Relaxed structures from a DFT study of these cases:
- a 2-atom Co cluster on β-Si3N4(10-10) with 4.5 NH2 and 4.5 NH per nm²
- a single Co adatom on β-Si3N4(10-10) with 4.5 NH2 and 4.5 NH per nm²
- a 3-atom Co cluster on β-Si3N4(10-10) with 4.5 NH2 and 4.5 NH per nm²
- a 4-atom Co cluster on β-Si3N4(10-10) with 4.5 NH2 and 4.5 NH per nm²
- a 5-atom Co cluster on β-Si3N4(10-10) with 4.5 NH2 and 4.5 NH per nm²
- a 6-atom Co cluster on β-Si3N4(10-10) with 4.5 NH2 and 4.5 NH per nm²

They can include metastable forms and reference structures, such as a clean host or a free molecule. Learned potentials proposed many of the starting structures, and made any amorphous part.

A slab (Co3H30N54Si36, net moment 5 μB), relaxed in PBEsol with the first 48 atoms held:
123
Lattice="11.5584 0 0 -1.5723 11.451 0 0 0 27.6" pbc="T T F"
H 10.956 0.417 2
H 8.768 2.326 2
H 6.58 4.234 2
H 4.391 6.142 2
H 2.203 8.051 2
H 0.014 9.96 2
H 4.838 0.961 3.159
H 2.649 2.87 3.159
H 0.461 4.778 3.159
H 9.831 6.686 3.159
H 7.642 8.595 3.159
H 5.454 10.504 3.159
Si 10.872 0.317 3.477
Si 8.683 2.225 3.477
Si 6.495 4.134 3.477
Si 4.306 6.042 3.477
Si 2.118 7.951 3.477
Si -0.071 9.859 3.477
N 5.232 0.477 3.956
N 9.247 0.663 3.975
N 3.044 2.386 3.956
N 7.058 2.571 3.975
N 0.855 4.294 3.956
N 4.87 4.48 3.975
N 10.225 6.203 3.956
N 2.681 6.388 3.975
N 8.037 8.111 3.956
N 0.493 8.297 3.975
N 5.848 10.02 3.956
N 9.863 10.205 3.975
N 0.355 1.511 4.179
N 9.725 3.42 4.179
N 7.536 5.328 4.179
N 5.348 7.237 4.179
N 3.159 9.145 4.179
N 0.971 11.054 4.179
Si 1.998 1.186 4.629
Si -0.19 3.095 4.629
Si 9.18 5.004 4.629
Si 6.991 6.912 4.629
Si 4.803 8.82 4.629
Si 2.614 10.729 4.629
Si 6.138 1.516 4.997
Si 3.95 3.425 4.997
Si 1.761 5.333 4.997
Si -0.427 7.242 4.997
Si 8.943 9.15 4.997
Si 6.754 11.059 4.997
N 7.256 0.587 5.935
N 5.056 2.504 5.932
N 10.067 8.241 5.949
N 7.872 10.137 5.939
N 2.869 4.412 5.952
N 0.695 6.333 5.958
N 2.116 1.293 6.376
N -0.097 3.176 6.367
N 9.29 5.091 6.36
N 7.113 7.006 6.367
N 4.931 8.926 6.376
N 2.762 10.869 6.384
Si 3.269 0.406 7.342
Si 1.041 2.281 7.326
Si 10.397 4.175 7.331
Si 8.217 6.065 7.333
Si 6.053 7.998 7.329
Si 3.881 9.941 7.338
Si 5.251 2.716 7.647
Si 7.45 0.793 7.656
Si 3.004 4.576 7.674
Si 0.824 6.476 7.686
Si 10.192 8.361 7.673
Si 8.015 10.278 7.656
N 6.932 2.421 7.944
N 9.089 0.414 8.097
N 4.641 4.267 8.118
N 9.646 9.942 8.142
N 2.458 6.149 8.177
N 0.269 8.055 8.185
N 1.99 3.333 8.317
N -0.228 5.268 8.295
N 9.13 7.17 8.326
N 6.956 9.088 8.335
N 4.207 1.48 8.358
N 7.346 5.066 8.427
N 5.174 6.977 8.433
N 2.975 8.899 8.406
N 0.779 10.823 8.422
N 4.823 11.008 8.354
N 0.167 1.271 8.453
N 9.549 3.192 8.468
Si 10.053 1.619 8.866
Si 5.732 5.373 8.87
Si 3.539 7.314 8.888
Si 1.343 9.236 8.874
Si -0.876 11.129 8.854
H 3.569 1.939 9.021
H 5.383 10.426 8.994
H 9.511 6.688 9.142
H 7.409 8.568 9.092
Si 7.906 3.49 9.167
H 1.644 3.465 9.266
H -0.258 5.093 9.298
Co 6.084 1.362 9.566
N 9.87 1.449 10.634
N 5.562 5.124 10.631
N 3.468 7.061 10.608
N 1.293 8.967 10.596
N -1.175 10.906 10.566
Co 7.902 1.625 10.747
N 8.305 4.384 10.791
H 8.3 5.412 10.77
H 10.049 9.985 10.843
H 10.378 0.587 10.929
Co 6.52 3.368 10.896
H 4.58 5.331 10.891
H 2.551 7.383 10.957
H 0.362 8.964 11.009
H 10.344 2.228 11.111
H 4.178 7.608 11.104
H 1.885 9.608 11.132
H 6.121 5.814 11.154
H -0.49 11.256 11.236
H 9.016 4.049 11.443

A slab (Co3H30N54Si36, net moment 5 μB), relaxed in rev-vdW-DF2 with the first 48 atoms held:
123
Lattice="11.5584 0 0 -1.5723 11.451 0 0 0 27.6" pbc="T T F"
H 10.956 0.417 2
H 8.768 2.326 2
H 6.58 4.234 2
H 4.391 6.142 2
H 2.203 8.051 2
H 0.014 9.96 2
H 4.838 0.961 3.159
H 2.649 2.87 3.159
H 0.461 4.778 3.159
H 9.831 6.686 3.159
H 7.642 8.595 3.159
H 5.454 10.504 3.159
Si 10.872 0.317 3.477
Si 8.683 2.225 3.477
Si 6.495 4.134 3.477
Si 4.306 6.042 3.477
Si 2.118 7.951 3.477
Si -0.071 9.859 3.477
N 5.232 0.477 3.956
N 9.247 0.663 3.975
N 3.044 2.386 3.956
N 7.058 2.571 3.975
N 0.855 4.294 3.956
N 4.87 4.48 3.975
N 10.225 6.203 3.956
N 2.681 6.388 3.975
N 8.037 8.111 3.956
N 0.493 8.297 3.975
N 5.848 10.02 3.956
N 9.863 10.205 3.975
N 0.355 1.511 4.179
N 9.725 3.42 4.179
N 7.536 5.328 4.179
N 5.348 7.237 4.179
N 3.159 9.145 4.179
N 0.971 11.054 4.179
Si 1.998 1.186 4.629
Si -0.19 3.095 4.629
Si 9.18 5.004 4.629
Si 6.991 6.912 4.629
Si 4.803 8.82 4.629
Si 2.614 10.729 4.629
Si 6.138 1.516 4.997
Si 3.95 3.425 4.997
Si 1.761 5.333 4.997
Si -0.427 7.242 4.997
Si 8.943 9.15 4.997
Si 6.754 11.059 4.997
N 7.258 0.592 5.94
N 5.062 2.506 5.939
N 7.868 10.135 5.948
N 2.87 4.41 5.957
N 0.691 6.328 5.963
N 10.063 8.236 5.955
N 2.117 1.293 6.378
N -0.103 3.172 6.373
N 9.281 5.081 6.364
N 7.105 6.997 6.37
N 4.925 8.919 6.376
N 2.761 10.867 6.385
Si 3.266 0.4 7.348
Si 1.04 2.279 7.332
Si 10.386 4.166 7.344
Si 8.212 6.055 7.339
Si 6.049 7.993 7.333
Si 3.877 9.934 7.342
Si 7.442 0.786 7.661
Si 5.244 2.707 7.658
Si 3.005 4.574 7.685
Si 0.819 6.469 7.696
Si 10.19 8.359 7.684
Si 8.013 10.277 7.671
N 6.903 2.386 8.024
N 9.078 0.413 8.125
N 4.644 4.261 8.135
N 2.457 6.149 8.184
N 0.268 8.051 8.197
N 9.645 9.942 8.158
N 1.986 3.333 8.329
N -0.226 5.253 8.306
N 9.132 7.16 8.321
N 6.948 9.088 8.331
N 4.809 11.015 8.35
N 4.194 1.482 8.37
N 7.341 5.061 8.443
N 5.171 6.98 8.448
N 2.977 8.9 8.423
N 0.781 10.818 8.428
N 0.168 1.265 8.458
N 9.536 3.181 8.484
Si 10.062 1.613 8.883
Si 5.727 5.379 8.883
Si 3.534 7.313 8.905
Si 1.342 9.233 8.891
Si -0.87 11.125 8.87
H 3.553 1.935 9.029
H 5.302 10.479 9.07
Si 7.909 3.507 9.214
H 9.407 6.758 9.216
H 7.292 8.645 9.184
H 1.612 3.494 9.264
H -0.326 5.143 9.315
Co 6.049 1.385 9.74
N 5.574 5.141 10.65
N 3.461 7.049 10.626
N 1.285 8.96 10.612
N -1.138 10.905 10.588
N 9.9 1.457 10.658
N 8.364 4.425 10.818
H 8.344 5.452 10.818
Co 7.918 1.627 10.871
H 4.59 5.289 10.923
H 10.084 9.991 10.882
H 10.389 0.598 10.97
Co 6.533 3.388 10.972
H 2.543 7.33 10.988
H 0.361 8.907 11.033
H 10.386 2.235 11.126
H 4.159 7.594 11.141
H 6.102 5.857 11.169
H 1.871 9.585 11.171
H -0.429 11.247 11.236
H 9.078 4.095 11.469

A slab (Co3H30N54Si36, net moment 5 μB), relaxed in PBEsol with the first 48 atoms held:
123
Lattice="11.5584 0 0 -1.5723 11.451 0 0 0 27.6" pbc="T T F"
H 10.956 0.417 2
H 8.768 2.326 2
H 6.58 4.234 2
H 4.391 6.142 2
H 2.203 8.051 2
H 0.014 9.96 2
H 4.838 0.961 3.159
H 2.649 2.87 3.159
H 0.461 4.778 3.159
H 9.831 6.686 3.159
H 7.642 8.595 3.159
H 5.454 10.504 3.159
Si 10.872 0.317 3.477
Si 8.683 2.225 3.477
Si 6.495 4.134 3.477
Si 4.306 6.042 3.477
Si 2.118 7.951 3.477
Si -0.071 9.859 3.477
N 5.232 0.477 3.956
N 9.247 0.663 3.975
N 3.044 2.386 3.956
N 7.058 2.571 3.975
N 0.855 4.294 3.956
N 4.87 4.48 3.975
N 10.225 6.203 3.956
N 2.681 6.388 3.975
N 8.037 8.111 3.956
N 0.493 8.297 3.975
N 5.848 10.02 3.956
N 9.863 10.205 3.975
N 0.355 1.511 4.179
N 9.725 3.42 4.179
N 7.536 5.328 4.179
N 5.348 7.237 4.179
N 3.159 9.145 4.179
N 0.971 11.054 4.179
Si 1.998 1.186 4.629
Si -0.19 3.095 4.629
Si 9.18 5.004 4.629
Si 6.991 6.912 4.629
Si 4.803 8.82 4.629
Si 2.614 10.729 4.629
Si 6.138 1.516 4.997
Si 3.95 3.425 4.997
Si 1.761 5.333 4.997
Si -0.427 7.242 4.997
Si 8.943 9.15 4.997
Si 6.754 11.059 4.997
N 2.875 4.41 5.941
N 0.694 6.325 5.926
N 10.056 8.231 5.948
N 7.256 0.603 5.956
N 5.072 2.517 5.951
N 7.863 10.135 5.953
N 2.128 1.288 6.363
N -0.055 3.205 6.379
N 9.327 5.13 6.379
N 7.092 6.992 6.37
N 4.898 8.889 6.368
N 2.738 10.818 6.36
Si 3.254 0.368 7.318
Si 1.065 2.272 7.33
Si 10.441 4.207 7.346
Si 8.235 6.094 7.332
Si 6.028 7.987 7.331
Si 3.828 9.879 7.336
Si 0.885 6.486 7.632
Si 7.376 0.74 7.688
Si 5.208 2.655 7.681
Si 3.03 4.551 7.661
Si 10.199 8.413 7.672
Si 7.988 10.291 7.68
N 4.658 4.236 8.149
N 2.503 6.133 8.084
N 0.312 8.069 8.06
N 9.628 9.976 8.141
N 9.014 0.414 8.172
N 6.841 2.326 8.17
N 4.147 1.456 8.327
N 1.966 3.358 8.339
N 9.19 7.155 8.326
N 6.964 9.061 8.301
N 4.741 10.983 8.311
N 0.183 1.239 8.425
N 9.551 3.155 8.406
N 7.35 5.071 8.423
N -0.149 5.271 8.364
N 2.944 8.856 8.425
N 0.787 10.8 8.388
N 5.162 6.989 8.471
Si 10.102 1.57 8.89
Si 7.918 3.487 8.897
H 0.466 4.65 8.92
Si 5.714 5.392 8.904
Si 3.5 7.291 8.89
Si -0.833 11.096 8.861
H 4.561 0.962 9.122
H 2.415 2.851 9.108
Si 1.326 9.256 9.05
H 8.769 7.38 9.235
H 4.951 10.646 9.25
H 6.902 8.941 9.311
Co -0.544 6.979 9.683
N 10.05 1.281 10.6
N 7.867 3.219 10.608
N 5.627 5.099 10.612
N 3.277 6.953 10.576
N -0.889 10.764 10.607
Co 0.013 8.924 10.835
N 1.753 9.795 10.78
H 2.288 6.886 10.871
H 1.828 10.809 10.923
H 9.702 10.898 10.942
H 9.127 1.551 10.972
H 6.936 3.463 10.978
H 4.691 5.345 10.963
H 10.751 1.823 11.114
H 8.56 3.787 11.107
H -0.325 11.445 11.134
H 6.319 5.626 11.153
H 2.558 9.323 11.194
H 3.817 7.479 11.264
Co -0.783 7.051 11.752

A slab (Co3H30N54Si36, net moment 5 μB), relaxed in rev-vdW-DF2 with the first 48 atoms held:
123
Lattice="11.5584 0 0 -1.5723 11.451 0 0 0 27.6" pbc="T T F"
H 10.956 0.417 2
H 8.768 2.326 2
H 6.58 4.234 2
H 4.391 6.142 2
H 2.203 8.051 2
H 0.014 9.96 2
H 4.838 0.961 3.159
H 2.649 2.87 3.159
H 0.461 4.778 3.159
H 9.831 6.686 3.159
H 7.642 8.595 3.159
H 5.454 10.504 3.159
Si 10.872 0.317 3.477
Si 8.683 2.225 3.477
Si 6.495 4.134 3.477
Si 4.306 6.042 3.477
Si 2.118 7.951 3.477
Si -0.071 9.859 3.477
N 5.232 0.477 3.956
N 9.247 0.663 3.975
N 3.044 2.386 3.956
N 7.058 2.571 3.975
N 0.855 4.294 3.956
N 4.87 4.48 3.975
N 10.225 6.203 3.956
N 2.681 6.388 3.975
N 8.037 8.111 3.956
N 0.493 8.297 3.975
N 5.848 10.02 3.956
N 9.863 10.205 3.975
N 0.355 1.511 4.179
N 9.725 3.42 4.179
N 7.536 5.328 4.179
N 5.348 7.237 4.179
N 3.159 9.145 4.179
N 0.971 11.054 4.179
Si 1.998 1.186 4.629
Si -0.19 3.095 4.629
Si 9.18 5.004 4.629
Si 6.991 6.912 4.629
Si 4.803 8.82 4.629
Si 2.614 10.729 4.629
Si 6.138 1.516 4.997
Si 3.95 3.425 4.997
Si 1.761 5.333 4.997
Si -0.427 7.242 4.997
Si 8.943 9.15 4.997
Si 6.754 11.059 4.997
N 2.874 4.407 5.948
N 0.687 6.32 5.938
N 7.252 0.601 5.962
N 5.066 2.511 5.96
N 10.064 8.231 5.957
N 7.857 10.134 5.953
N 2.119 1.27 6.373
N -0.057 3.196 6.378
N 9.323 5.123 6.375
N 7.088 6.991 6.365
N 4.917 8.902 6.367
N 2.729 10.81 6.373
Si 3.252 0.369 7.337
Si 1.06 2.267 7.338
Si 10.429 4.192 7.339
Si 8.226 6.089 7.324
Si 6.045 7.997 7.337
Si 3.866 9.902 7.332
Si 7.39 0.752 7.699
Si 5.213 2.661 7.697
Si 3.031 4.553 7.672
Si 0.863 6.478 7.652
Si 10.198 8.401 7.697
Si 7.998 10.294 7.681
N 2.49 6.141 8.092
N 0.322 8.066 8.097
N 9.651 9.992 8.106
N 9.03 0.421 8.177
N 6.845 2.332 8.185
N 4.656 4.242 8.174
N 4.15 1.456 8.329
N 1.959 3.365 8.336
N 9.16 7.161 8.315
N 6.976 9.066 8.313
N 4.766 10.988 8.324
N 9.546 3.155 8.406
N 7.345 5.068 8.409
N -0.178 5.262 8.372
N 2.989 8.874 8.438
N 0.188 1.251 8.456
N 5.166 6.992 8.462
N 0.796 10.807 8.462
Si 10.1 1.583 8.911
Si 7.921 3.5 8.916
Si 5.725 5.401 8.92
Si 3.516 7.282 8.887
Si 1.348 9.226 8.899
Si -0.856 11.104 8.899
H 0.41 4.656 8.961
H 4.436 1.058 9.225
H 2.3 2.933 9.197
H 8.75 7.368 9.25
H 7.031 8.865 9.314
H 4.989 10.639 9.256
Co 10.635 6.635 9.869
N 10.041 1.317 10.627
N 7.891 3.245 10.627
N 5.691 5.135 10.632
N 3.255 6.905 10.555
N -1.032 10.764 10.631
N 1.254 9.183 10.668
H 2.37 6.468 10.833
Co -0.742 8.708 10.911
H 9.593 11.094 10.931
H 9.113 1.555 10.999
H 6.967 3.45 11.021
H 4.782 5.343 11.048
H 10.716 1.892 11.14
H 8.573 3.846 11.109
H 6.421 5.645 11.14
H 1.843 8.456 11.077
H 1.546 10.085 11.072
H -0.358 11.292 11.206
H 3.74 7.355 11.328
Co 9.708 7.001 11.737

A slab (Co4H30N54Si36, net moment 8 μB), relaxed in r2SCAN+rVV10 with the first 48 atoms held:
124
Lattice="11.5584 0 0 -1.5723 11.451 0 0 0 27.6" pbc="T T F"
H 10.956 0.417 2
H 8.768 2.326 2
H 6.58 4.234 2
H 4.391 6.142 2
H 2.203 8.051 2
H 0.014 9.96 2
H 4.838 0.961 3.159
H 2.649 2.87 3.159
H 0.461 4.778 3.159
H 9.831 6.686 3.159
H 7.642 8.595 3.159
H 5.454 10.504 3.159
Si 10.872 0.317 3.477
Si 8.683 2.225 3.477
Si 6.495 4.134 3.477
Si 4.306 6.042 3.477
Si 2.118 7.951 3.477
Si -0.071 9.859 3.477
N 5.232 0.477 3.956
N 9.247 0.663 3.975
N 3.044 2.386 3.956
N 7.058 2.571 3.975
N 0.855 4.294 3.956
N 4.87 4.48 3.975
N 10.225 6.203 3.956
N 2.681 6.388 3.975
N 8.037 8.111 3.956
N 0.493 8.297 3.975
N 5.848 10.02 3.956
N 9.863 10.205 3.975
N 0.355 1.511 4.179
N 9.725 3.42 4.179
N 7.536 5.328 4.179
N 5.348 7.237 4.179
N 3.159 9.145 4.179
N 0.971 11.054 4.179
Si 1.998 1.186 4.629
Si -0.19 3.095 4.629
Si 9.18 5.004 4.629
Si 6.991 6.912 4.629
Si 4.803 8.82 4.629
Si 2.614 10.729 4.629
Si 6.138 1.516 4.997
Si 3.95 3.425 4.997
Si 1.761 5.333 4.997
Si -0.427 7.242 4.997
Si 8.943 9.15 4.997
Si 6.754 11.059 4.997
N 7.254 0.6 5.931
N 5.07 2.506 5.936
N 7.866 10.136 5.945
N 2.876 4.408 5.951
N 0.691 6.325 5.956
N 10.062 8.236 5.956
N 2.097 1.283 6.356
N -0.098 3.181 6.357
N 9.281 5.084 6.357
N 7.101 6.995 6.356
N 4.921 8.918 6.356
N 2.747 10.854 6.363
Si 3.221 0.363 7.302
Si 1.026 2.268 7.312
Si 10.399 4.17 7.318
Si 8.219 6.074 7.315
Si 6.036 7.986 7.308
Si 3.844 9.9 7.301
Si 7.397 0.736 7.642
Si 5.195 2.657 7.652
Si 3.006 4.543 7.679
Si 0.817 6.455 7.688
Si 10.184 8.368 7.688
Si 7.997 10.271 7.669
N 9.014 0.402 8.113
N 6.822 2.294 8.114
N 4.651 4.212 8.143
N 2.456 6.109 8.166
N 0.264 8.034 8.188
N 9.622 9.947 8.164
N 4.167 1.417 8.307
N 1.984 3.308 8.285
N -0.23 5.239 8.283
N 9.125 7.162 8.285
N 2.938 8.861 8.336
N 6.921 9.085 8.29
N 0.738 10.784 8.343
N 4.769 10.975 8.312
N 0.13 1.255 8.393
N 9.507 3.156 8.416
N 7.328 5.05 8.397
N 5.136 6.965 8.372
Si 1.332 9.243 8.842
Si 10.052 1.565 8.865
Si 7.857 3.468 8.87
Si 5.685 5.403 8.873
Si 3.5 7.309 8.857
Si -0.878 11.129 8.868
H 5.295 10.414 8.985
H 3.607 1.779 9.082
H 7.089 8.786 9.242
H 1.819 3.284 9.283
H -0.254 5.087 9.281
H 9.202 6.925 9.264
Co 5.365 0.548 9.912
N 9.92 1.207 10.538
N 7.563 3.22 10.531
N 5.423 5.322 10.57
N 3.278 7.263 10.562
N 1.299 9.19 10.608
N -0.873 10.897 10.572
H 7.072 2.378 10.832
H 8.987 0.996 10.875
H 1.64 8.276 10.925
H 0.349 9.396 10.935
H 1.416 0.001 11.045
H 5.749 4.454 10.982
H 3.584 6.386 10.97
H 9.784 11.114 10.985
H 5.804 6.096 11.101
H 3.744 8.03 11.051
H 10.401 1.794 11.206
H 8.138 3.609 11.261
Co 2.509 10.584 11.346
Co 4.224 1.304 11.728
Co 4.648 11.029 11.756

A slab (Co4H30N54Si36, net moment 8 μB), relaxed in r2SCAN+rVV10 with the first 48 atoms held:
124
Lattice="11.5584 0 0 -1.5723 11.451 0 0 0 27.6" pbc="T T F"
H 10.956 0.417 2
H 8.768 2.326 2
H 6.58 4.234 2
H 4.391 6.142 2
H 2.203 8.051 2
H 0.014 9.96 2
H 4.838 0.961 3.159
H 2.649 2.87 3.159
H 0.461 4.778 3.159
H 9.831 6.686 3.159
H 7.642 8.595 3.159
H 5.454 10.504 3.159
Si 10.872 0.317 3.477
Si 8.683 2.225 3.477
Si 6.495 4.134 3.477
Si 4.306 6.042 3.477
Si 2.118 7.951 3.477
Si -0.071 9.859 3.477
N 5.232 0.477 3.956
N 9.247 0.663 3.975
N 3.044 2.386 3.956
N 7.058 2.571 3.975
N 0.855 4.294 3.956
N 4.87 4.48 3.975
N 10.225 6.203 3.956
N 2.681 6.388 3.975
N 8.037 8.111 3.956
N 0.493 8.297 3.975
N 5.848 10.02 3.956
N 9.863 10.205 3.975
N 0.355 1.511 4.179
N 9.725 3.42 4.179
N 7.536 5.328 4.179
N 5.348 7.237 4.179
N 3.159 9.145 4.179
N 0.971 11.054 4.179
Si 1.998 1.186 4.629
Si -0.19 3.095 4.629
Si 9.18 5.004 4.629
Si 6.991 6.912 4.629
Si 4.803 8.82 4.629
Si 2.614 10.729 4.629
Si 6.138 1.516 4.997
Si 3.95 3.425 4.997
Si 1.761 5.333 4.997
Si -0.427 7.242 4.997
Si 8.943 9.15 4.997
Si 6.754 11.059 4.997
N 7.26 0.604 5.944
N 10.053 8.225 5.947
N 7.871 10.144 5.932
N 5.066 2.5 5.951
N 2.877 4.417 5.953
N 0.692 6.326 5.957
N 2.098 1.273 6.356
N -0.08 3.179 6.353
N 9.289 5.088 6.354
N 7.109 7.01 6.355
N 4.931 8.938 6.363
N 2.71 10.819 6.354
Si 3.218 0.357 7.312
Si 1.031 2.258 7.314
Si 10.409 4.162 7.307
Si 8.221 6.075 7.306
Si 6.032 7.987 7.3
Si 3.836 9.905 7.3
Si 8.009 10.272 7.645
Si 7.377 0.757 7.666
Si 5.199 2.627 7.681
Si 2.994 4.54 7.684
Si 0.809 6.454 7.691
Si 10.181 8.355 7.672
N 9.001 0.371 8.136
N 9.627 9.937 8.115
N 6.839 2.316 8.181
N 4.629 4.19 8.156
N 2.451 6.121 8.191
N 0.249 8.032 8.17
N 4.171 1.398 8.282
N 1.95 3.328 8.284
N -0.25 5.249 8.283
N 5.13 6.945 8.341
N 9.107 7.167 8.294
N 2.926 8.872 8.342
N 6.958 9.056 8.315
N 4.781 10.958 8.296
N 0.138 1.237 8.404
N 9.517 3.118 8.357
N 7.306 5.053 8.354
N 0.748 10.792 8.39
Si 5.677 5.38 8.828
Si 3.52 7.331 8.838
Si 10.05 1.554 8.861
Si 7.91 3.517 8.897
Si 1.309 9.216 8.866
Si -0.89 11.101 8.861
H 7.483 8.493 8.986
H 9.266 6.862 9.246
H 4.295 11.235 9.16
H 4.122 1.265 9.286
H 1.939 3.163 9.279
H -0.245 5.058 9.275
Co 6.016 10.108 9.9
N 9.777 1.334 10.53
N 5.419 5.254 10.529
N -1.026 10.749 10.536
N 7.962 3.595 10.594
N 3.495 7.304 10.607
N 1.312 8.986 10.573
H 9.273 0.505 10.845
H 5.27 4.342 10.934
H 3.813 6.389 10.933
H 2.548 7.534 10.931
H 9.597 10.536 10.865
H 0.403 9.183 10.978
H 2.007 9.567 11.047
H 8.318 2.792 11.091
H 7.286 4.128 11.107
H 10.396 1.698 11.237
H 5.929 5.874 11.152
H -0.554 11.342 11.205
Co 4.722 8.695 11.324
Co 4.797 10.88 11.678
Co 6.843 9.177 11.764

A slab (Co4H30N54Si36, net moment 8 μB), relaxed in r2SCAN+rVV10 with the first 48 atoms held:
124
Lattice="11.5584 0 0 -1.5723 11.451 0 0 0 27.6" pbc="T T F"
H 10.956 0.417 2
H 8.768 2.326 2
H 6.58 4.234 2
H 4.391 6.142 2
H 2.203 8.051 2
H 0.014 9.96 2
H 4.838 0.961 3.159
H 2.649 2.87 3.159
H 0.461 4.778 3.159
H 9.831 6.686 3.159
H 7.642 8.595 3.159
H 5.454 10.504 3.159
Si 10.872 0.317 3.477
Si 8.683 2.225 3.477
Si 6.495 4.134 3.477
Si 4.306 6.042 3.477
Si 2.118 7.951 3.477
Si -0.071 9.859 3.477
N 5.232 0.477 3.956
N 9.247 0.663 3.975
N 3.044 2.386 3.956
N 7.058 2.571 3.975
N 0.855 4.294 3.956
N 4.87 4.48 3.975
N 10.225 6.203 3.956
N 2.681 6.388 3.975
N 8.037 8.111 3.956
N 0.493 8.297 3.975
N 5.848 10.02 3.956
N 9.863 10.205 3.975
N 0.355 1.511 4.179
N 9.725 3.42 4.179
N 7.536 5.328 4.179
N 5.348 7.237 4.179
N 3.159 9.145 4.179
N 0.971 11.054 4.179
Si 1.998 1.186 4.629
Si -0.19 3.095 4.629
Si 9.18 5.004 4.629
Si 6.991 6.912 4.629
Si 4.803 8.82 4.629
Si 2.614 10.729 4.629
Si 6.138 1.516 4.997
Si 3.95 3.425 4.997
Si 1.761 5.333 4.997
Si -0.427 7.242 4.997
Si 8.943 9.15 4.997
Si 6.754 11.059 4.997
N 7.256 0.599 5.942
N 5.063 2.506 5.948
N 10.058 8.226 5.946
N 7.87 10.14 5.941
N 2.881 4.427 5.959
N 0.698 6.329 5.958
N 7.107 6.996 6.346
N 4.916 8.917 6.347
N 2.715 10.826 6.348
N 2.108 1.281 6.361
N -0.079 3.183 6.363
N 9.298 5.099 6.36
Si 3.235 0.369 7.311
Si 1.052 2.278 7.318
Si 10.424 4.189 7.316
Si 8.236 6.097 7.31
Si 6.053 8.004 7.287
Si 3.854 9.921 7.286
Si 7.371 0.726 7.666
Si 5.192 2.632 7.673
Si 3.011 4.56 7.692
Si 0.828 6.47 7.692
Si 10.184 8.367 7.672
Si 7.993 10.26 7.664
N 9.014 0.392 8.148
N 6.837 2.307 8.141
N 9.634 9.95 8.124
N 4.651 4.208 8.158
N 2.472 6.145 8.218
N 0.263 8.048 8.156
N 4.146 1.433 8.301
N 1.967 3.346 8.295
N -0.21 5.251 8.283
N 5.154 6.96 8.333
N 9.145 7.162 8.284
N 2.939 8.894 8.332
N 6.96 9.056 8.264
N 4.749 10.986 8.265
N 0.155 1.247 8.41
N 9.517 3.159 8.399
N 7.339 5.072 8.392
N 0.764 10.802 8.395
Si 10.073 1.581 8.824
Si 5.694 5.404 8.836
Si 3.553 7.365 8.825
Si 1.323 9.222 8.844
Si 7.868 3.494 8.85
Si -0.874 11.103 8.854
H 4.394 1.062 9.21
H 2.157 3.019 9.231
H -0.189 5.058 9.273
H 8.919 7.19 9.269
H 6.927 8.94 9.282
H 4.728 10.858 9.282
N 5.445 5.331 10.55
N -1.041 10.819 10.536
N 9.839 1.331 10.572
N 7.714 3.286 10.553
N 3.704 7.527 10.581
N 1.318 8.974 10.558
H 7.162 2.525 10.932
H 5.48 4.404 10.949
H 9.677 10.392 10.916
Co 6.963 11.226 10.858
H 9.354 2.133 10.981
H 4.072 6.657 10.975
H 2.795 7.77 10.985
H 0.389 9.028 10.957
Co 5.032 9.02 10.981
H 10.698 1.137 11.073
H 6.039 5.952 11.095
H 1.914 9.631 11.059
H 7.82 4.051 11.2
H -0.452 11.232 11.242
Co 7.02 9.288 11.933
Co 5.034 11.024 11.933
